Computed values

Calculations on MoSiC2 [No. 46] with GGA-PBE yield a K0 of 211 GPa.